HSE gives orthorhombic Ni3RuCu3Mo (Amm2) (remark: doubtful: it includes the strain energy of another functional's geometry) an energy difference ΔE with respect to the Pmm2 ordered configuration of -152.4 meV per atom.
OFR2 gives monoclinic Sn2PdAu4Ag (Pm) (Pm-type order, 67% pairs of dissimilar atoms) (remark: doubtful: it includes the strain energy of another functional's geometry) an energy difference ΔE with respect to the Pmm2 ordered configuration of -0.524 meV per atom.
r²SCAN predicts that CdHgSSe (P2221) has an energy difference ΔE with respect to the Pmm2 ordered configuration of -0.036 meV per atom.
MACE-MPA-0+D3(BJ) (machine-learned potential) gives orthorhombic SiSSe (P2221) an energy difference ΔE with respect to the Pmm2 ordered configuration of -14.54 meV per atom.